DFT results

GeSi5N8 [Pm], neutral vacancy on the N sublattice (V_N) (site 2 of 8), 28-site supercell; DFT-PBEsol; average outward breathing displacement of the defect's nearest neighbours: -0.088 Å; maximum atomic displacement in the host lattice: 0.207 Å